r2SCAN and r2SCAN+rVV10 gives InVTe2O8 (P21/c) an ε(0) of 17.
r²SCAN predicts that BaReH9 (Cmcm) has an ε(0) of 11.
r²SCAN predicts that rhombohedral AlScMgO4 (R3m, rhombohedral) has an ε(0) of 12.
r²SCAN predicts that tetragonal Al2BiS4 (P4/nnc, tetragonal) has an ε(0) of 13.